Simulation summary

Task: estimate the r²SCAN + SOC result for positive charge carriers (holes) in trigonal CaAs2O6 in #162 (remark: The holes are so heavy that they may hop rather than move in bands, which the calculation assumes).
Answer: S (300 K, doping 1e+18 cm⁻³) 820 μV/K, S (300 K, doping 1e+19 cm⁻³) 621 μV/K, S (300 K, doping 1e+20 cm⁻³) 423 μV/K and S (300 K, doping 1e+21 cm⁻³) 226 μV/K

Task: estimate the r²SCAN + SOC result for positive charge carriers (holes) in hexagonal YRh3Si2 in #191 (remark: The undoped crystal's own electrons and holes change the coefficient by 10 μV/K or more up to 10²¹ per cm³ at 300 K, up to 10²¹ at 600 K and up to 10²¹ at 900 K, and the second set's often at heavier doping and lower temperature too. Those values, of which some even have their sign reversed, hang on the overlap, and on giving electrons and holes the same relaxation time. HSE06 gives these bands no gap).
Answer: S (300 K, doping 1e+18 cm⁻³) -3 μV/K, S (300 K, doping 1e+19 cm⁻³) -3 μV/K, S (300 K, doping 1e+20 cm⁻³) -3 μV/K and S (300 K, doping 1e+21 cm⁻³) 0 μV/K

Task: estimate the r²SCAN + SOC result for positive charge carriers (holes) in monoclinic C3H8CaNO7P in #4 (remark: The holes are so heavy that they may hop rather than move in bands, which the calculation assumes).
Answer: S (300 K, doping 1e+18 cm⁻³) 752 μV/K, S (300 K, doping 1e+19 cm⁻³) 553 μV/K, S (300 K, doping 1e+20 cm⁻³) 354 μV/K and S (300 K, doping 1e+21 cm⁻³) 154 μV/K

Task: estimate the HSE06 + SOC result for positive charge carriers (holes) in tetragonal tricadmium silicate in #129.
Answer: S (300 K, doping 1e+18 cm⁻³) 663 μV/K, S (300 K, doping 1e+19 cm⁻³) 466 μV/K, S (300 K, doping 1e+20 cm⁻³) 279 μV/K and S (300 K, doping 1e+21 cm⁻³) 129 μV/K